First-principles data

- gaseous VBr⁺, quartet, cation of: vanadium monobromide: ωB97X-D3(BJ) V-Br distance 2.269 Å
- gaseous VBr: PBE0-D3(BJ) V-Br distance (centre to ligand) 2.371 Å, intrinsic atomic orbital charge on the central V 0.59 e, Bader charge on the central V 0.68 e